DFT results

## gaseous Co(CO)2(NO)(SMe2), name: dicarbonyl(dimethyl sulfide)(nitrosyl)cobalt
ωB97M-V//ωB97X-D3(BJ) results
remark: spin-contaminated
energy change of the cation on relaxation from the neutral geometry: -0.58 eV
anion relaxation energy, E(relaxed) − E(at neutral geometry), for an anion in loosely bound fragments: -0.68 eV

## cubic rocksalt (B1) AlN with indium and gadolinium substituting 4.17% and 4.17% of the cations, respectively, relaxed lattice parameters and positions (zero stress), one Al₄₄In₂Gd₂N₄₈ SQS, no configurational averaging
r²SCAN results
remark: not checked against measurements
a: 4.129 Å

## splitting of the silicon model compound Si(OH)₃-Si(SiH₃)₃ at the Si-Si bond by the HF₂⁻ anion in water, 3 added explicit waters, c(etchant) = 1 mol/L, along the associative path
B3LYP-D4/C-PCM results
remark: this method missed its lab check
ΔG(lower → upper point) at T = 25 °C using the barrier-determining pair from ωB97M-V: 56.4 kJ/mol

## amorphous Ga-Zn-O with Ga:Zn = 1:1, Zn atom (bonded to 4 O; 1.84 Å from the defect) at an O vacancy (charge +2; the missing O was bonded to 4 Zn; nearest metals Zn at 1.8 Å, Zn at 2.1 Å, Zn at 2.4 Å, Zn at 2.5 Å and Ga at 3.0 Å)
r²SCAN results
remark: such values missed their lab check; a learned potential made the glass
C_Q(⁶⁷Zn): 23.8 MHz
asymmetry parameter of the nuclear quadrupole interaction: 0.57